Simulation summary

| compound | space group | system | functional | remark | result |
|---|---|---|---|---|---|
| amorphous Ga-Zn mixed oxide with a molar Ga-to-Zn ratio of 5:1 | - | Ga atom (neighbours O at 1.78, 1.85, 1.85 and 1.88 Å; nearest metal Zn at 2.99 Å; 3.89 Å from the defect) at an O vacancy (charge +1; the missing O was bonded to 3 Ga; nearest metals Ga at 1.6 Å, Ga at 2.0 Å, Ga at 2.1 Å, Zn at 3.1 Å and Ga at 3.1 Å) | r²SCAN | a learned potential made the glass; this form is never the stable one in HSE06 | net s spin on the atom (in its PAW sphere) 0.003 electrons; net p spin on the atom (in its PAW sphere) 0.002 electrons; net d spin on the atom (in its PAW sphere) 0.001 electrons |
| atomic Br adlayer on Hf/N-terminated HfN(100) | - | slab cell with a surface area of 1.03 nm² | optB88-vdW//rev-vdW-DF2 | not checked against measurements; the surface itself rearranges; at best metastable in rev-vdW-DF2; a forced packing, past saturation; the program warned about an electronic state | mean formation energy per adsorbate (10.7 per nm², against Br2(g)) -1.89 eV |
| low-density amorphous InGaZnO4 (5.24 g/cm³) | - | Zn atom (neighbours O at 1.90, 1.99 and 2.12 Å; nearest metal In at 2.96 Å; 2.27 Å from the defect) at an O vacancy (charge +1; the missing O was bonded to 1 In and 3 Zn; nearest metals In at 1.9 Å, Zn at 2.3 Å, Zn at 2.3 Å, Zn at 2.5 Å and Ga at 3.8 Å) | r²SCAN | a learned potential made the glass; this form is never the stable one in HSE06 | net s spin on the atom (in its PAW sphere) 0.022 electrons; net p spin on the atom (in its PAW sphere) 0.015 electrons; net d spin on the atom (in its PAW sphere) 0.012 electrons |
| bare W(110) | - | reaction Hf(OtBu)4 → Hf(OtBu)3* + OtBu* (Hf(OtBu)4 = tetrakis(tert-butoxo)hafnium) at a full inhibitor layer of butanal (bound by butanal → C4H7O* + ½ H2; 4.0 per nm²), 1.48 nm² cell, gas at 10 Pa | transition-state theory on r2SCAN+rVV10 | not checked against measurements; from a constrained structure, not a true saddle; with estimated vibrations | log10 of the prefactor of the reaction from the adsorbed state in s⁻¹ (250 °C) 9.8; log10 of the rate constant of the reaction from the adsorbed state in s⁻¹ (250 °C) -41.4 |
| 3C-silicon carbide | - | Fe substituting for C (Fe_C), Q = +2 e, N_unpaired = 2, Fe shifted off the lattice site (quasi-interstitial with adjacent vacancy), free-carrier scattering omitted, N_defect = 1 x 10^20 cm^-3 | r2SCAN + T-matrix and Boltzmann transport | this method missed its lab check on dopants that give free carriers; the defect's scattering is probably a little low; leaves out scattering by the defect's spin or reorientation; may not be converged in the phonon mesh | reduction of the lattice thermal conductivity at 300 K 61 %; added thermal resistivity at 300 K 3.2 m K/kW |
| β-silicon nitride | P6_3/m | Al interstitial (Al_i), at the chemical-potential limit giving the lowest formation energy, Δμ(Al) = -1.02 eV (elemental reference) | r2SCAN with HSE06 band edges | a lower state may be missing; an unsure finite-size correction; not checked against measurements | formation energy with Fermi level at valence band top (charge +3) -0.78 eV; formation energy with Fermi level at valence band top (charge -4) 25.21 eV; formation energy with Fermi level at valence band top (charge -5) 30.76 eV |
| hexagonal boron nitride | - | Sb substituting for B (Sb_B), using elemental reference phases for the atomic chemical potentials | rev-vdW-DF2 with HSE06 band edges | not converged with the cell's size; not checked against measurements | formation energy with Fermi level in mid gap 6.51 eV; most stable charge with Fermi level in mid gap 0.00 e |
| ligand redistribution WF6(g) + SiCl4(g) → WClF5(g) + SiCl3F(g) | - | - | ωB97X-D3(BJ) | - | reaction entropy at 298 K and 1 bar 25.6 J/(mol K); zero-point contribution to the reaction enthalpy 0.4 kJ/mol |
| initially bare Al(100), after adsorbing 25.1 H per nm² | - | reaction 1/2 H2(g) → H(surface), 1.27 nm² cell | RPBE//r2SCAN+rVV10 | r2SCAN+rVV10 missed its lab check; a rebuilt layer, which a real surface needn't reach | mean reaction energy (from zero up to this coverage) 0.15 eV; mean reaction energy (from 18.9 per nm² up to this coverage) 0.14 eV |
| wurtzite indium(III) nitride | - | P substituting for N (P_N), Δμ_P = -1.29 eV, Δμ_N = -0.2 eV, relative to the elemental phases | r2SCAN with HSE06 band edges | an unsure finite-size correction; not checked against measurements | formation energy with Fermi level at valence band top (charge +2) 2.05 eV; formation energy with Fermi level at valence band top (charge 0) 1.69 eV; formation energy with Fermi level in mid gap 1.69 eV |
| a Si dangling bond (backed by two Si and one Ge) near the interface of HfO2/SiO2 on Si0.75Ge0.25(001) strained to Si | - | 0.4 Å into the Si0.75Ge0.25 from interface 1, the upper (001) face of Si0.75Ge0.25 against SiO2, total charge 0, reaction: Si-H → bare Si + H in a nearby bond | HISS | one path at one site in one model; the same calculation in HSE06 missed its lab check | forward barrier 2.83 eV |
| adatom of H on the S face on free-standing monolayer MoSSe (Janus 2H) | - | - | HSE06 | such sites, shapes and spins missed their lab check | height of the H atom above the sheet's outer atomic plane (charge 0) 1.13 Å; Bader charge of the H atom (charge 0) 0.03 e; net spin moment (charge -1) 0.0 μB; distance from the H atom to its nearest neighbour, S (charge -1) 1.40 Å; height of the H atom above the sheet's outer atomic plane (charge -1) 1.11 Å; Bader charge of the H atom (charge -1) -0.04 e |
| rutile GeO2 | P42/mnm | N on O's site next to interstitial H, charge +1, spin 1/2, about Cs symmetry, nucleus: H with 1 O at 0.99 Å, part of the defect, 2.85 Å from the atom with the most spin | DD-PBE0 on HSE06 geometries | - | isotropic ¹H hyperfine coupling a 0.93 MHz; axial ¹H hyperfine coupling b (A∥ = a + 2b) 2.96 MHz; net spin on the atom (in its Voronoi cell) 0.000 electrons |
| SiHI3 adsorbed on RhSi(011) (MnP type, b < a < c setting) with Si termination | - | - | rev-vdW-DF2 | some starts fell apart, so it may be short-lived | shortest bond from adsorbate I to surface Rh 3.00 Å; longest I-Si bond length within the adsorbate 2.49 Å; Si-H bond length within the adsorbate 1.49 Å |
| α-cristobalite SiO2(101) with 4.9 Q³ silanols/nm² | - | C atom (in C10H18HfNO; bonded to 3 H and C; one of 2 alike) of the adsorbed product of the step O-Hf(C5H5)(NMe2)2* + iPrOH → O-Hf(C5H5)(NMe2)(OiPr)* + HNMe2 (earlier: HfCp(NMe2)3 binds at O-H and loses NMe2 as HNMe2), adsorption density 0.61 nm⁻² | PBEsol ΔSCF on r2SCAN+rVV10 geometries | its lab check passed, but had no case like this; the product may have lower forms | core-level C 1s binding energy (from the vacuum level of the adsorbate-free surface, calibrated to one measured line) 290.01 eV |
| Si-H bond oxidation by HOCl in aqueous solution (Si cluster model Si(SiH3)3-H) | - | microsolvated by 3 additional waters, 1 mol/L etchant, concerted oxidation | ωB97M-V/C-PCM//B3LYP-D4 | this method missed its lab check | Gibbs energy of the reactant complex relative to the separated reactants (25 °C) 33.2 kJ/mol; Gibbs energy of the transition state relative to the separated reactants (Si-O forms, H-O forms, Si-H breaks, O-Cl breaks and 2 H transfers, 25 °C) 152.8 kJ/mol; Gibbs energy of the product complex relative to the separated reactants (25 °C) -304.3 kJ/mol |